First-principles data

Q: What does r2SCAN meta-GGA give for trigonal VW3NbC5 (space group P3m1, No. 156)?
A: The ΔHf is -0.2 eV atom⁻¹.